Calculated properties

A Ga atom (neighbours O at 1.81, 1.82 and 1.85 Å; nearest metal Zn at 2.99 Å; 1.72 Å from the defect) at an O vacancy with one H 3.3 Å away (charge 0; as H on metal; the missing O was bonded to 1 Ga and 3 Zn; the metals nearest to the vacant site are Ga at 1.7 Å, In at 1.9 Å, Zn at 2.2 Å, Ga at 3.3 Å and In at 3.8 Å) in a-In–Ga–Zn–O with cation ratio In:Ga:Zn = 3:2:1 was studied in LAK on r²SCAN geometries (remark: not checked against measurements; a learned potential made the glass; the isotropic part lacks core polarization; this form is never the stable one in HSE06), where its isotropic hyperfine parameter for ⁶⁹Ga equals 804 MHz, its smallest-magnitude principal component of the ⁶⁹Ga HFC tensor equals 751 MHz, its principal value of A(⁶⁹Ga) with the second-largest magnitude equals 754 MHz and its largest-magnitude principal value of the ⁶⁹Ga hyperfine tensor equals 906 MHz.
an added Li atom in a-Ir<sub>45</sub>Ta<sub>55</sub> (relaxed from the largest voids, site-averaged) was studied in RPBE on r²SCAN geometries (remark: not checked against measurements; a learned potential made the glass), where its solution energy referenced to bulk Li equals 0.38 eV.
An In atom (with a share of the trapped electrons; neighbours O at 2.25, 2.30, 2.31, 2.40 and 2.64 Å; nearest metal Zn at 3.27 Å; 2.5 Å from the defect) at an O vacancy holding one H (charge -1; as H on metal; the missing O was bonded to 1 In, 1 Ga and 1 Zn; nearest metals Zn at 2.2 Å, Ga at 2.2 Å, In at 2.5 Å, Ga at 2.8 Å and Zn at 3.1 Å) in amorphous In-Ga-Zn oxide (In:Ga:Zn = 1:4:1) was studied in r2SCAN meta-GGA (remark: such values missed their lab check, which had only other elements; a learned potential made the glass; it may ionize in a larger cell; metals trap two of the electrons, and in HSE06 such forms are almost never as stable as charge +1), where its ¹¹⁵In quadrupolar coupling constant C_Q equals 165 MHz and its η<sub>Q</sub> equals 0.33.
Within optB88-vdW//rev-vdW-DF2, the reaction IrCp(CO)2* → Ir(CO)2* + (Cp)* on Ir(211) precovered with 1.6 (Cp) per nm² (in-plane cell area 1.82 nm²) (remark: the same calculation in rev-vdW-DF2 missed its lab check on clean surfaces' barriers; no saddle, and the path may rise further) is found to have an energy barrier of the proposed pathway from the adsorbed reactant of 0.20 eV and a highest energy on the proposed pathway, relative to the vapour-phase reactant of -4.40 eV.
A C atom (in a molecule with no bond to the surface; bonded to 3 H and N; one of 4 alike) of intact adsorbed Zr(NEtMe)4 on silanol-terminated SiO<sub>2</sub> (α-cristobalite, (101) face) with 4.9 single ≡Si–OH sites per nm² (adsorbed at an areal density of 0.61/nm²) was studied in HSE06 ΔSCF on r²SCAN+rVV10 geometries (remark: its lab check passed, but had no case like this; at best metastable, as a reacted form is lower), where its E<sub>B</sub>(C 1s) (adsorbate-free surface E<sub>vac</sub> = 0, calibrated to one experimental line) equals 290.88 eV.
The reaction Hf(dmae)2* + 2 F* → Hf vacancy + HfF2(dmae)2(g) (dmae = 2-dimethylaminoethoxide) at a top Hf atom (originally bonded to 6 F; already out on the surface, 6.3 Å from its lattice site) on F-covered monoclinic HfO<sub>2</sub>(-111), 18.3 F atoms/nm² (after surface restructuring, in a cell of 1.31 nm²) was studied in HSE06-D3(BJ)//r²SCAN+rVV10 (remark: not checked against measurements; includes a rearrangement of the surface; the last uptake includes an O atom's return to its site; the surface has many rebuilt forms, and lower ones may exist; the surface is metastable, as it has a lower form), where its desorption energy of the etching product equals 3.85 eV.
Within optB88-vdW//rev-vdW-DF2, SiH3CH3 adsorbed on Si-terminated tetragonal MoSi2(112) precovered with 19.4 Mo per nm² (1.24 nm² cell) (remark: the same calculation in rev-vdW-DF2 missed its lab check on clean surfaces; an adsorbed state may be short-lived; it may split as it lands) is found to have a binding energy to the surface (negative if bound) of -2.08 eV.
Cl on P's site in zinc-blende GaP in F-43m (neutral, Cl relaxed off the site) was studied in r²SCAN + T-matrix and Boltzmann transport (remark: this method missed its lab check; rough, as an atom is too loosely held to be harmonic), where its critical defect concentration for a 10% drop in κ<sub>L</sub> at 300 K equals 5.5e+17 per cm³ and its critical defect concentration for a 50% drop in κ<sub>L</sub> at 300 K equals 1.2e+19 per cm³.
Within TASK, interstitial O atom in the vicinity of the a-HfO<sub>2</sub>/a-In<sub>3</sub>GaZn<sub>2</sub>O<sub>8</sub> interface (0.5 Å deep in amorphous In<sub>3</sub>GaZn<sub>2</sub>O<sub>8</sub> measured from interface 2, 0 state with 1 Hf, 1 O and 2 Zn neighbours, -2 state with 2 Hf and 1 Zn neighbours) (remark: one site in one model; a metastable level in HSE06; the glass itself may hold the carrier; includes a wider rearrangement of the stack; the defect moves or rebonds away from this site; the same calculation in HSE06 missed its lab check) is found to have an ε(0/-1) − E<sub>VBM</sub>, a-In<sub>3</sub>GaZn<sub>2</sub>O<sub>8</sub> of 1.07 eV and an ε(-1/-2) − E<sub>VBM</sub>, a-In<sub>3</sub>GaZn<sub>2</sub>O<sub>8</sub> of 0.25 eV.
Ti(NMe2)4 adsorbed on bare θ-TaN(0001), ending in Ta (molecular adsorption, coverage 1.12 nm⁻²) was studied in r²SCAN+rVV10 (remark: the program warned about an electronic state; the surface is metastable, as it has a lower form; at best metastable, as a reacted form is lower in r2SCAN+rVV10), where its closest bonding distance of adsorbate N to surface Ta equals 2.27 Å, its largest adsorption-induced change in Ti-N bond length equals 0.188 Å, its largest adsorption-induced change in C-N bond length equals 0.021 Å and its largest adsorption-induced change in C-H bond length equals 0.021 Å.
Within r²SCAN on HSE06 geometries, S on As's site next to a vacancy of Ga in zinc-blende GaAs in F-43m (charge 0, spin 1, about Cs symmetry, nucleus: Ga with 4 As at 2.46 to 2.48 Å, 4.5 Å from the atom with the most spin, mean of 2 alike) (remark: the ground state is unsure; the isotropic part lacks core polarization; in a test radical the isotropic part was over 25% off the all-electron value) is found to have a Fermi contact term for ⁶⁹Ga of 15.4 MHz and a b(⁶⁹Ga) (axial hf term, A∥ = a + 2b) of 4.90 MHz.
Within LAK with a full core hole on r²SCAN geometries, an O atom (neighbours Zn at 1.96 Å (which has 5 O), Zn at 2.00 Å (4 O), In at 2.10 Å (5 O), In at 2.35 Å (6 O)) in amorphous ternary oxide containing indium and zinc in a mole ratio of 1 to 5 (defect-free, melt-quenched sample 6, broadened by 1 eV, energy scale aligned to the experimental peak of ZnO) (remark: not checked against measurements; a learned potential made the glass) is found to have a σ<sub>peak</sub> (O K-edge absorption, 1st of 3 peaks) of 0.89 Mb, an O K-edge XAS peak cross-section (peak 2 of 3) of 0.64 Mb and a photoabsorption cross-section σ at the 3rd of 3 O K-edge peaks of 0.60 Mb.
Cleavage through a sheet of Hf on Co sites in the (0001) plane of Co in P63/mmc (4.78 Hf per nm² or 1 per 4 primitive cells of the plane, neutral cell, cut between atomic planes 1.98 Å apart) was studied in DFT (PBEsol), where its max. atomic magnetic moment (rigid opening displacement δ = 2.2 Å) equals 1.81 μ_B and its max. atomic magnetic moment (rigid cleavage, fully separated) equals 1.80 μ_B.
An Al atom (in C4H10Al; bonded to 2 C, and to 2 O of the surface) of reacted AlEt3 (split into C4H10Al (on Hf and O) and C2H5 (on Hf)) on clean (001) face of HfO<sub>2</sub> in the monoclinic phase (adsorbed at an areal density of 0.95/nm²) was studied in PBEsol ΔSCF on r²SCAN+rVV10 geometries (remark: not checked against measurements; the surface is metastable, as it has a lower form; other products may be lower), where its Al 2p3/2 core-level shift relative to Al bonded to 3 C in gas-phase AlEt3 equals -0.44 eV.
Within transition-state theory on r²SCAN+rVV10, the reaction Si3H8(g) → Si3H7* + H* (dissociative adsorption) at the two atoms of one dimer (bare Ge and bare Ge) on clean Ge(001)-(2×1) (A = 2.56 nm² per surface cell) (remark: this method missed its lab check on barriers) is found to have a log10 r (r in s⁻¹ per free site), from the gas phase at 1 Torr and 300 °C of 2.1, a log10 r (r in s⁻¹ per free site), from the gas phase at 1 Torr and 400 °C of 1.8, a log10 r (r in s⁻¹ per free site), from the gas phase at 1 Torr and 500 °C of 1.5, a log10[k(300 °C)/s⁻¹], starting from the adsorbed state of 8.2, a log10[k(400 °C)/s⁻¹], starting from the adsorbed state of 8.8 and a log10[k(500 °C)/s⁻¹], starting from the adsorbed state of 9.3.
Within r²SCAN+rVV10, the ligand transfer F* + Al(C2H5)3 → C2H5* + AlF(C2H5)2, which hands C2H5 to a top Ga atom (originally bonded to 5 F) on GaF3(01-12) at its fivefold site (2.01 nm² cell) is found to have a zero-point energy correction to the activation barrier, relative to the adsorbed state of -0.02 eV, a zero-point correction to the apparent activation barrier, measured from the separated reactants of 0.00 eV, a zero-point correction to the adsorption energy before reaction of 0.03 eV and a zero-point correction to ΔE<sub>r</sub>, non-interacting reactants to non-interacting products of 0.02 eV.